DFT results

formula & space group & case & theory & remark & E$_{form}$ [eV] \\
\hline
YGeBi & Cmcm, no. 63 & neutral vacancy on the Bi sublattice, 30-atom cell, from the pure elements & HSE06 & doubtful: it includes the strain energy of another functional's geometry & -0.5 \\
In$_{3}$As$_{2}$Sb & P-3m1, no. 164 & neutral Cu interstitial, 24-atom cell, from the pure elements & mBEEF & doubtful: it includes the strain energy of another functional's geometry & -0.1 \\